| Compound | Symmetry | Case | Method | Remark | net p-electron spin within the atom's projector augmented-wave sphere [electrons] |
|---|---|---|---|---|---|
| ordered Hf0.5Zr0.5O2 | Pc | lanthanum dopant on a hafnium site paired with a hydrogen interstitial defect (La_Hf–H_i), polar orthorhombic phase, Hf and Zr in alternate (001) planes, charge +1, spin 1/2, about C1 symmetry, nucleus: O with 2 Hf at 2.04 to 2.14 Å and 1 Zr at 2.15 Å, 4.55 Å from the atom with the most spin | DFT-HSE06 | a lower, rearranged state exists | 0.018 |